DFT results

[r2SCAN+rVV10] tetragonal NaAcS2(001) slab [I4_1/amd]: surface energy σ = 0.5 J/m^2
[r²SCAN] trigonal TiRu3Be8(10-10) slab [P3m1]: surface energy σ = 2.7 J/m^2
[r2SCAN+U] monoclinic Mg3VO4(10-1) slab [P2/c]: surface energy σ = 1.2 J/m^2
[r²SCAN] orthorhombic CuPS(111) slab [Pnma]: surface energy σ = 0.6 J/m^2
[r²SCAN] cubic Sc2O3(111) slab [Ia-3]: surface energy σ = 1.1 J/m^2
[r²SCAN] Sr3Rh4Pb13 [Pm-3n], (210) surface: surface energy σ = 0.7 J/m^2
[r²SCAN] orthorhombic ScInS3(010) slab [Cmc2_1]: surface energy σ = 0.0 J/m^2
[r²SCAN] MoZnAl2 [I-4m2], (112) surface: surface energy σ = 1.9 J/m^2
[r²SCAN] antifluorite Li2S(111) slab: surface energy σ = 0.4 J/m^2
[r²SCAN] monoclinic Y2PtZn(11-2) slab [P2_1/m]: surface energy σ = 1.1 J/m^2
[r²SCAN] rhombohedral Th2TiAl3(01-15) slab [R-3m]: surface energy σ = 1.6 J/m^2
[r²SCAN] trigonal MgAu3Ga2(10-12) slab [P-3m1] (remark: perhaps lowered by a distortion): surface energy σ = 0.4 J/m^2
[r2SCAN+rVV10] monoclinic SiClF3(100) slab [P2_1], alternate slab termination: surface energy σ = 0.1 J/m^2
[r²SCAN] orthorhombic NaP5(110) slab [Pnma]: surface energy σ = 0.5 J/m^2
[r²SCAN] monoclinic Co2GeP(110) slab [P2_1/c], without spin polarization: surface energy σ = 1.8 J/m^2
[r²SCAN] orthorhombic Mn3Pt5(110) slab [Cmmm]: surface energy σ = 2.1 J/m^2
[r²SCAN] monoclinic Sc3PtGe3(113) slab [C2/m]: surface energy σ = 1.3 J/m^2
[r²SCAN] Co2FeGa [Fm-3m], (111) surface: surface energy σ = 2.6 J/m^2
[r2SCAN+rVV10] orthorhombic Tl2S3(021) slab [Cmc2_1]: surface energy σ = 0.3 J/m^2
[r²SCAN] rhombohedral ZrTi3C2(10-11) slab [R-3m]: surface energy σ = 2.5 J/m^2
[r²SCAN] rhombohedral NaCaCl3(10-14) slab [R-3]: surface energy σ = 0.2 J/m^2
[r²SCAN] tetragonal Na2HgGeSe4(110) slab [I-4]: surface energy σ = 0.3 J/m^2
[r²SCAN] Cu4SnS4 [Pnma], (001) surface: surface energy σ = 0.3 J/m^2
[r²SCAN] tetragonal Zn2GeSiP4(211) slab [I-4]: surface energy σ = 1.0 J/m^2
[r²SCAN] tetragonal Ca4As2S(100) slab [I-42d]: surface energy σ = 0.7 J/m^2
[r2SCAN+rVV10] trigonal GeTe2(01-12) slab [P-3m1]: surface energy σ = 0.3 J/m^2
[r²SCAN] Cu6ZnSi [Fm-3m], (111) surface: surface energy σ = 1.3 J/m^2
[r2SCAN+rVV10] In4SbAs3 [P-43m], (211) surface: surface energy σ = 0.8 J/m^2
[r²SCAN] cubic Ga4SbAs3(310) slab [P-43m]: surface energy σ = 0.8 J/m^2
[r²SCAN] hexagonal K3Sb(10-10) slab (remark: may be polar): surface energy σ = 0.4 J/m^2
[r²SCAN] tetragonal ZrMn4Ni15(101) slab [P4/mmm]: surface energy σ = 2.5 J/m^2
[r²SCAN] monoclinic Cd2Ge2AsP3(11-1) slab [C2]: surface energy σ = 0.7 J/m^2